Calculated properties

intermetallic NiPt (No. 141) | r2SCAN + SOC | local orbital moment on Ni for spin quantisation along the c axis: 0.007 μ_B | local orbital moment on Pt for spin quantisation along the c axis: 0.113 μ_B | orbital magnetic moment of nickel with spins along the a axis: 0.004 μ_B | orbital magnetic moment of platinum with spins along the a axis: 0.125 μ_B